Calculated properties

AuCuSb2 in Amm2 by DFT (r2SCAN) -> ε″ (interband, 3 eV) 8.9, ε″ (interband, 5 eV) 7.7